{"formula": "methyl-terminated amorphous SiO2 with residual OH (2.8 Si-CH3 and 1.4 OH per nm²), a model of SiOCH", "case": "reaction [C2H3O2]* + Ru(dmpd)2 → dmpd* + [C2H3O2]Ru(dmpd) (Ru(dmpd)2 = bis(2,4-dimethylpentadienyl)ruthenium) at a full inhibitor layer of acetic acid (bound by AcOH + OH* → C2H3O2* + H2O; 0.7 per nm²), in-plane cell area 1.45 nm², pressure of the gas 10 Pa", "xc": "transition-state theory on rev-vdW-DF2//r2SCAN+rVV10", "remark": "not checked against measurements; a higher saddle may lie on the way; a spectator ligand has slipped on or left its metal; from a constrained structure, not a true saddle; one patch of a glass that a learned potential made; the slab may have a lower form; with estimated vibrations", "log10 of the rate constant of the reaction from the adsorbed state in s⁻¹ (250 °C)": -20.4}
{"formula": "amorphous Si3N4 with 4.3 NH2 and 4.3 NH per nm²", "case": "reaction [C3H4F3S]* + MoO2Cl2 → Cl* + [C3H4F3S]MoO2Cl at a full inhibitor layer of CF3C2H4SH (bound by CF3C2H4SH + NH2* → C3H4SF3* + NH3; 3.4 per nm²), less one molecule per cell,, 1.16 nm² cell, gas at 10 Pa", "xc": "transition-state theory on rev-vdW-DF2//r2SCAN+rVV10", "remark": "not checked against measurements; a higher saddle may lie on the way; a lower path may exist; an unconfirmed saddle; its edge-sharing tetrahedra may be unusually reactive; one patch of a glass that a learned potential made; the reference layer relaxed to a lower form; the slab has a lower form; with estimated vibrations", "log10 of the rate constant of the reaction from the adsorbed state in s⁻¹ (400 °C)": 1.3}
{"formula": "non-crystalline HfO2 with 6.7 surface OH groups per square nanometer", "case": "reaction O-H* + Hf(MeCp)2Me(OMe) → O-Hf(MeCp)2Me* + MeOH (Hf(MeCp)2Me(OMe) = methoxo(methyl)bis(methylcyclopentadienyl)hafnium) at a full inhibitor layer of butanethiol (bound by BuSH + OH* → C4H9S* + H2O; 3.3 per nm²), in-plane cell area 1.19 nm², pressure of the gas 10 Pa", "xc": "transition-state theory on HSE06-D3(BJ)//r2SCAN+rVV10", "remark": "not checked against measurements; a surface atom is drawn up, over an unknown barrier; an unconfirmed saddle; one patch of a glass that a learned potential made; with estimated vibrations", "log10 of the rate constant of the reaction from the adsorbed state in s⁻¹ (250 °C)": -6.0}
{"formula": "non-crystalline Al2O3 with 7.2 surface OH groups per square nanometer", "case": "reaction O-[C4H12NSi]* + MoO2Br2 → O-MoOBr2(O[C4H12NSi])* at a full inhibitor layer of bis(dimethylamino)dimethylsilane (bound by SiMe2(NMe2)2 + H* → SiC4H12N* + C2H7N; 1.8 per nm²), less one molecule per cell,, in-plane cell area 1.11 nm², pressure of the gas 10 Pa", "xc": "transition-state theory on rev-vdW-DF2//r2SCAN+rVV10", "remark": "not checked against measurements; an unconfirmed saddle; one patch of a glass that a learned potential made; other bonds change too; the slab has a lower form; with estimated vibrations", "log10 of the rate constant of the reaction from the adsorbed state in s⁻¹ (400 °C)": 2.8}
{"formula": "bare W(110) slab", "case": "reaction [S]* + Hf(NMe2)4 → NMe2* + [S]Hf(NMe2)3* (Hf(NMe2)4 = tetrakis(dimethylamido)hafnium) at a full inhibitor layer of butanethiol (bound by BuSH → C4H9* + S* + ½ H2; 2.7 per nm²), in-plane cell area 1.48 nm², pressure of the gas 10 Pa", "xc": "transition-state theory on rev-vdW-DF2//r2SCAN+rVV10", "remark": "not checked against measurements; from a constrained structure, not a true saddle; with estimated vibrations", "log10 of the rate constant of the reaction from the adsorbed state in s⁻¹ (250 °C)": -1.6}
{"formula": "bare Ru(0001) slab", "case": "reaction HfCp2Cl2 → Hf(C5H5)2Cl* + Cl* (HfCp2Cl2 = dichlorobis(cyclopentadienyl)hafnium) at a full inhibitor layer of butanethiol (bound by BuSH → C4H9S* + ½ H2; 5.7 per nm²), less one molecule per cell,, in-plane cell area 1.57 nm², pressure of the gas 10 Pa", "xc": "transition-state theory on optB88-vdW//r2SCAN+rVV10", "remark": "not checked against measurements; its electronic state is in doubt; with estimated vibrations", "log10 of the rate constant of the reaction from the adsorbed state in s⁻¹ (250 °C)": -10.7}
{"formula": "amorphous WO3 with 4.1 OH per nm² (a model of tungsten's native oxide), carrying the product of O-H* + MoO2Cl2 → O-MoO2Cl* + HCl", "case": "reaction MoO2Cl* + H2 → MoHOCl(OH)*, in-plane cell area 1.46 nm², pressure of the gas 10 Pa", "xc": "transition-state theory on HSE06-D3(BJ)//r2SCAN+rVV10", "remark": "not checked against measurements; one patch of a glass that a learned potential made; the precursor's own reaction is doubtful; with estimated vibrations", "log10 of the rate constant of the reaction from the adsorbed state in s⁻¹ (250 °C)": -7.4}
{"formula": "non-crystalline TiO2 with 4.1 surface OH groups per square nanometer", "case": "reaction O-H* + HfCl4 → O-HfCl3* + HCl at a full inhibitor layer of butylphosphonic acid (bound by BuPO3H2 + OH* → PC4H10O3* + H2O; 3.4 per nm²), less one molecule per cell,, in-plane cell area 1.46 nm², pressure of the gas 10 Pa", "xc": "transition-state theory on HSE06-D3(BJ)//r2SCAN+rVV10", "remark": "not checked against measurements; from a constrained structure, not a true saddle; one patch of a glass that a learned potential made; the products lie above the transition state; the reference layer relaxed to a lower form; with estimated vibrations", "log10 of the rate constant of the reaction from the adsorbed state in s⁻¹ (250 °C)": -5.3}
{"formula": "non-crystalline Ta2O5 with 4.7 surface OH groups per square nanometer", "case": "reaction Ru(tmm)(CO)3 → Ru(tmm)(CO)2* + CO (Ru(tmm)(CO)3 = tricarbonyl(trimethylenemethane)ruthenium) at a full inhibitor layer of bis(dimethylamino)dimethylsilane (bound by SiMe2(NMe2)2 + H* → SiC4H12N* + C2H7N; 3.1 per nm²), in-plane cell area 1.27 nm², pressure of the gas 10 Pa", "xc": "transition-state theory on optB88-vdW//r2SCAN+rVV10", "remark": "not checked against measurements; from a constrained structure, not a true saddle; one patch of a glass that a learned potential made; the slab has a lower form; with estimated vibrations", "log10 of the rate constant of the reaction from the adsorbed state in s⁻¹ (250 °C)": -29.2}
{"formula": "bare Cu(111) slab", "case": "reaction [C6H13S]* + Ru(EtCp)2 → EtCp* + [C6H13S]Ru(EtCp) (Ru(EtCp)2 = bis(ethylcyclopentadienyl)ruthenium) at a full inhibitor layer of hexanethiol (bound by HexSH → C6H13S* + ½ H2; 6.1 per nm²), in-plane cell area 1.48 nm², pressure of the gas 10 Pa", "xc": "transition-state theory on optB88-vdW//r2SCAN+rVV10", "remark": "not checked against measurements; a structure isn't fully relaxed; an inhibitor lifts off the surface, over an unknown barrier; from a constrained structure, not a true saddle; its electronic state is in doubt; with estimated vibrations", "log10 of the rate constant of the reaction from the adsorbed state in s⁻¹ (250 °C)": -47.8}
{"formula": "Si(100)-(2×1), with one H on each dimer atom", "case": "reaction SiH3(NSi2H6) → SiH3* + NSi2H6* (opening one of the surface's Si-Si bonds), 1.18 nm² cell, gas at 10 Pa", "xc": "transition-state theory on rev-vdW-DF2//r2SCAN+rVV10", "remark": "this method missed its lab check on sticking probabilities; with estimated vibrations", "log10 of the rate constant of the reaction from the adsorbed state in s⁻¹ (250 °C)": -5.9}
{"formula": "bare Mo(110) slab", "case": "reaction [C5H4N]* + Hf(NMe2)4 → NMe2* + [C5H4N]Hf(NMe2)3* (Hf(NMe2)4 = tetrakis(dimethylamido)hafnium) at a full inhibitor layer of pyridine (bound by pyridine → C5H4N* + ½ H2; 4.6 per nm²), in-plane cell area 1.54 nm², pressure of the gas 10 Pa", "xc": "transition-state theory on rev-vdW-DF2//r2SCAN+rVV10", "remark": "not checked against measurements; a structure isn't fully relaxed; from a constrained structure, not a true saddle; with estimated vibrations", "log10 of the rate constant of the reaction from the adsorbed state in s⁻¹ (250 °C)": -25.7}